EAM (force field) predicts that the (1 1 0) surface plane of bcc V (film thickness 6.3 Å) has a surface energy of 2.12 J/m2. Experimentally, V (bcc, Im-3m) has a mean surface energy of 2.5 J/m².

DFT (PBE) gives the (100) surface of Rh2GeSi in Pmn21 (6.4 Å film) a surface energy of 1.46 J/m2.

DFT (PBE) gives the (1 0 0) surface plane of AgBiOTe in P4/nmm, tetragonal (film thickness 4.1 Å) an electron affinity of 3.79 eV.

DFT (LDA) predicts that a cadmium substitutional on indium (Cd_In) in ordered In₀.₄Al₀.₆P₀.₈As₀.₂ in Cm, monoclinic (1 out of 6) (remark: doubtful: it includes the strain energy of another functional's geometry) has a substitution energy of 1.09 eV.